An O atom (bonded to 2 In and 1 Ga; 3.78 Å from the defect) at interstitial H (charge -1; as H on metal; nearest metals In at 1.7 Å, Zn at 2.8 Å, Ga at 3.6 Å and Ga at 3.8 Å) in low-density a-InGaZnO4 model with ρ = 4.75 g·cm⁻³ was studied in HSE06 on r²SCAN geometries (remark: such values missed their lab check; a learned potential made the glass; usually not the lowest form at this charge), where its quadrupole coupling C_Q of ¹⁷O equals 4.85 MHz.
Within HSE06 on r²SCAN geometries, an O atom (bonded to 2 In and 2 Zn; 3.26 Å from the defect) at an O vacancy holding two H (charge 0; as two H on metals; the missing O was bonded to 2 In and 1 Ga; nearest metals Ga at 1.8 Å, In at 2.1 Å, Zn at 3.0 Å, In at 3.2 Å and Zn at 3.4 Å) in amorphous InGaZnO_x (In/Ga/Zn molar ratio 5/1/6) (remark: such values missed their lab check; a learned potential made the glass; includes a lasting rearrangement of the glass) is found to have a quadrupole coupling C_Q of ¹⁷O of 5.07 MHz.
Within DFT-r2SCAN, an O atom (bonded to 4 Zn; 3.67 Å from the defect) at interstitial H (charge -1; as a hydroxyl; nearest metals Zn at 2.4 Å, Zn at 2.5 Å, In at 2.5 Å, In at 2.9 Å and In at 3.3 Å) in amorphous InGaZnO_x (In/Ga/Zn molar ratio 5/1/3) (remark: such values missed their lab check; a learned potential made the glass; it may ionize in a larger cell; metals trap two of the electrons, and in HSE06 such forms are almost never as stable as charge +1; includes a lasting rearrangement of the glass) is found to have a quadrupole coupling C_Q of ¹⁷O of 1.79 MHz and a field-gradient asymmetry η of 0.79.
An O atom (neighbours Ga at 1.84 Å (which has 5 O), Ga at 1.89 Å (5 O), In at 2.13 Å (6 O); 2.68 Å from the defect) at an O vacancy holding two H (charge 0; as two H on metals; the missing O was bonded to 1 Ga and 3 Zn; nearest metals Zn at 1.7 Å, Zn at 1.9 Å, Zn at 1.9 Å, Ga at 2.4 Å and In at 3.5 Å) in amorphous InGaZnO_x (In/Ga/Zn molar ratio 1/2/1) was studied in LAK on r²SCAN geometries (remark: such values missed their lab check; a learned potential made the glass; includes a lasting rearrangement of the glass), where its quadrupole coupling C_Q of ¹⁷O equals 3.49 MHz and its field-gradient asymmetry η equals 0.82.
An O atom (neighbours In at 2.15 Å (which has 6 O), In at 2.18 Å (5 O), In at 2.24 Å (4 O), In at 2.42 Å (5 O); 2.91 Å from the defect) at an O vacancy holding one H (charge +1; as H on metal; the missing O was bonded to 3 In; nearest metals In at 1.9 Å, In at 2.0 Å, In at 2.9 Å, In at 3.6 Å and In at 3.7 Å) in amorphous In2O3 was studied in DFT-r2SCAN (remark: such values missed their lab check; a learned potential made the glass; the sign means little, as η is near 1), where its quadrupole coupling C_Q of ¹⁷O equals 1.59 MHz and its field-gradient asymmetry η equals 0.92.
Within HSE06 on r²SCAN geometries, an O atom (bonded to 1 In, 1 Ga and 2 Zn; 3.56 Å from the defect) at interstitial H (charge -1; as a hydroxyl; nearest metals Ga at 2.4 Å, Zn at 2.6 Å, Zn at 2.8 Å, In at 2.9 Å and Ga at 3.0 Å) in amorphous InGaZnO_x (In/Ga/Zn molar ratio 4/2/3) (remark: such values missed their lab check; a learned potential made the glass; metals trap two of the electrons, and in HSE06 such forms are almost never as stable as charge +1) is found to have a quadrupole coupling C_Q of ¹⁷O of 3.48 MHz.